DFT results

| Compound | Symmetry | Method | Result |
|---|---|---|---|
| trigonal ordered Cd0.5Mg0.5Te | P3m1 | PBE | lowest optical phonon at the zone centre (negative if imaginary) 34.07 cm⁻¹ |
| tetragonal AlTaO4 (aluminium tantalate) | P-421m | HSE06@PBE | calculated smallest direct gap 5.654 eV |
| orthorhombic TaVW2 intermetallic | Pmmm | optB88-vdW | formation energy -0.1 eV per atom |
| rhombohedral ordered PbGe0.5Si0.5 | R3m | MACE-MPA-0 (machine-learned potential) | formation energy 0.2 eV per atom |